formula, space group, case, theory, a [Å], b lattice parameter [Å], lattice parameter c [Å], theoretical density [g/cm^3], nearest-neighbor distance averaged over all atoms [Å], smallest first-neighbour distance of copper [Å]
Ni3Ag2CuSn2, Pm, +1% biaxial strain in the (010) plane, DFT (PBEsol), 5.381, 4.250, 5.454, 9.836, 2.574, 2.587